| Compound | Symmetry | System | Functional | Average DOS within approximately ±0.2 eV of the Fermi level [states/eV per atom] | Average band velocity magnitude at EF [10⁵ m/s] | Spin polarization near the Fermi level [%] | Largest on-site spin moment [μ_B] | Strain energy Es [meV atom⁻¹] |
|---|---|---|---|---|---|---|---|---|
| orthorhombic Mn2CuAl | Pmmm | +0.75% shear strain between [010] and [100] | PBEsol | 0.804 | 3.145 | -35.92 | 2.628 | 0.284 |